Calculated properties

TiIrSi (P6̄2m, No. 189) was studied in optB88-vdW, where its DOS within ~0.2 eV of E_F equals 0.744 states/eV per atom.

Within GGA-PBEsol, RuRh₃ (Cmmm, No. 65) is found to have a DOS within ~0.2 eV of E_F of 1.180 states/eV per atom, an average Fermi velocity of 5.023 10⁵ m/s, a G_VRH of 190.0 GPa, a Young's modulus (Voigt–Reuss–Hill average) of 473.1 GPa, an intraband plasma frequency ω_p (isotropic average) of 8.900 eV and a product of resistivity and electron mean free path, averaged over directions of 3.849 10⁻¹⁶ Ω m².

Within r2SCAN+rVV10, MnCo₄Pd (P2/m, No. 10) is found to have a DOS within ~0.2 eV of E_F of 0.617 states/eV per atom, a spin polarization near E_F of -54.04 % and a largest atomic spin magnetic moment of 3.754 Bohr magnetons.

Within HSE, Sc₂PBi (P6₃/mmc, No. 194) (+0.5% (112̄0) biaxial strain) is found to have a DOS within ~0.2 eV of E_F of 0.274 states/eV per atom, an E_strained − E_unstrained of 0.533 meV per atom and a mean in-plane normal stress in the tension-positive convention of 0.687 GPa.

Within GGA-PBEsol, TaNi₂Al (P4/mmm, No. 123) is found to have a DOS within ~0.2 eV of E_F of 0.694 states/eV per atom, a G_VRH of 82.55 GPa, a Young's modulus (Voigt–Reuss–Hill average) of 217.7 GPa, a stiffness matrix element C11 of 259.7 GPa, a stiffness matrix element C12 of 171.9 GPa and a stiffness matrix element C13 of 163.9 GPa.

Within MS2, CaCd₂Ag₂ (I4/mmm, No. 139) (using the CaAu₂Ag₂ cell parameters) is found to have a DOS within ~0.2 eV of E_F of 0.448 states/eV per atom.

TaW₂Ti₂ (I4/mmm, No. 139) was studied in r²SCAN, where its DOS within ~0.2 eV of E_F equals 1.246 states/eV per atom, its intraband plasma frequency ω_p (isotropic average) equals 5.276 eV, its free-carrier plasma energy in the ab plane equals 5.839 eV, its c-axis Drude plasma frequency equals 3.914 eV, its product of resistivity and electron mean free path, averaged over directions equals 7.051 10⁻¹⁶ Ω m² and its bulk resistivity × MFP, basal plane equals 5.792 10⁻¹⁶ Ω m².

MnPtNi₄ (Cmmm, No. 65) (+1.5% uniaxial deformation along [100], cell otherwise fixed) was studied in HSE12s, where its DOS within ~0.2 eV of E_F equals 0.238 states/eV per atom, its spin polarization near E_F equals -26.60 %, its largest atomic spin magnetic moment equals 4.479 Bohr magnetons, its E_strained − E_unstrained equals 1.699 meV per atom and its tension-positive uniaxial stress equals 2.652 GPa.

ordered Hf₀.₅Zr₀.₅MoSi (I4mm, No. 107) was studied in vdW-DF-cx, where its DOS within ~0.2 eV of E_F equals 0.564 states/eV per atom.

Hf₂CS (R3̄m, No. 166) (using the Hf₂CSe cell parameters) was studied in GGA-PBEsol, where its DOS within ~0.2 eV of E_F equals 0.347 states/eV per atom, its average Fermi velocity equals 3.924 10⁵ m/s, its intraband plasma frequency ω_p (isotropic average) equals 3.260 eV, its free-carrier plasma energy in the ab plane equals 3.912 eV and its bulk resistivity × MFP, basal plane equals 14.15 10⁻¹⁶ Ω m².

Within r2SCAN+SOC, BaNiSn₃ (I4mm, No. 107) (using the SrNiSn₃ cell parameters) is found to have a DOS within ~0.2 eV of E_F of 0.333 states/eV per atom.

Within LDA (VWN), Hf₂Cr₃Mn (R3̄m, No. 166) (+3.6% uniaxial deformation along [112̄0], cell otherwise fixed) is found to have a DOS within ~0.2 eV of E_F of 0.742 states/eV per atom.